formula; space group; system; theory; remark; result
wurtzite gallium mononitride; P6_3mc; Mg_Ga–Mn_Ga center, charge +1, spin 1, about Cs symmetry, nucleus: N with 1 Mn at 1.76 Å, 2 Ga at 2.02 Å and 1 Mg at 2.14 Å, 1.76 Å from the atom with the most spin; r2SCAN on HSE06 geometries; in a test radical the isotropic part was over 25% off the all-electron value; "isotropic hyperfine parameter A_iso of ¹⁴N -0.99 MHz; nitrogen-14 anisotropic hyperfine parameter (A∥ − a)/2 -1.88 MHz"
missing O atom near the interface of amorphous Al2O3 with amorphous InGaZn4O7; -; 0.4 Å deep in a-Al2O3, measured from interface 2; TASK; "one site in one model; a metastable level in HSE06; the defect moves or rebonds away from this site; the same calculation in HSE06 missed its lab check"; ε(+1/0) − E_VBM, a-InGaZn4O7 1.53 eV
H-covered Si(110) with one adatom bound to each topmost Si; -; etch step (*Si)(*SiH)2SiH + I(g) → (*Si)(*SiH)2Si• + HI(g) (I• taking H), 1.25 nm² slab model; HSE06-D3(BJ)//r2SCAN+rVV10; "this method missed its lab check on barriers; a barrierless path may exist; no saddle was found; semilocal DFT tends to lower or remove radicals' barriers"; activation energy from the adsorbed state 0.58 eV
orthorhombic (Pca2_1) ZrO2(001) ferroelectric capacitor with N-terminated WN(0001) electrodes at zero bias; -; 8 cation layers thick, NiAs-type WN strained to match the film, abrupt interfaces, single domain, polarization referenced to cubic fluorite; LDA on r2SCAN+rVV10 geometries; "not checked against measurements; the electrode is strained by up to 6.8%; an electrode reconstructed"; through-thickness electric field in the film (positive along P, negative against it) 11.2 MV/cm
amorphous In-Ga-Zn-O (In:Ga:Zn = 1:1:4); -; "Zn atom (neighbours O at 1.91, 1.98, 2.07, 2.07 and 2.19 Å; nearest metal Zn at 2.83 Å), sample 6, generated by quenching, no defect introduced"; DFT (r2SCAN); "not checked against measurements; a learned potential made the glass"; Zn 1s binding energy shift in the initial-state approximation, relative to the Zn mean in the pristine film -0.57 eV
gallium zinc oxide (amorphous, 1 Ga per 1 Zn); -; O atom (neighbours Ga at 1.91 Å (which has 5 O), Zn at 1.96 Å (4 O), Zn at 1.97 Å (4 O), Zn at 2.29 Å (4 O)), defect-free, melt-quenched sample 3, broadened by 1 eV, energy scale aligned to the experimental peak of ZnO; r2SCAN with a full core hole; "such values missed their lab check; a learned potential made the glass"; "leading-edge position of the O K-edge XAS at σ_abs = 0.25 Mb 532.33 eV; centroid energy of the O K-edge absorption spectrum between 528 and 548 eV 538.52 eV; E_peak (O K-edge XAS, peak 1 of 2) 534.6 eV; O K-edge XAS peak position (peak 2 of 2) 547.2 eV"
hcp Ru (11-21)[1-100] symmetrical tilt grain boundary containing Mo; -; substitutional (Ru replaced), solute loading 1.19 atoms per nm²; LAK + Landauer transport; "the same calculation in r2SCAN missed its lab check on pure metals' clean boundaries; may not be converged"; "excess specific resistance relative to the clean boundary 0.033 fΩ m²; Sharvin-corrected specific resistance 0.430 fΩ m²; R̄ 40.3 %; ballistic Landauer conductance per unit area 0.9367 ×10¹⁵ S/m²"
gas-phase dissociative ionization e⁻ + LaCl2(SMe) → LaCl2 + SMe⁺ (rearranged) + 2 e⁻; -; -; r2SCAN-D4//ωB97X-D3(BJ); not checked against measurements; reaction threshold energy from thermochemistry at 0 K 11.60 eV